Calculated properties

We ran PBEsol+D3 on Al6AsP3Sb2 (space group C2) (remark: doubtful: it includes the strain energy of another functional's geometry) and found that its E_mix (ref. Al3As2Sb and Al3P2Sb, both I-4m2) is 1.758 meV per atom.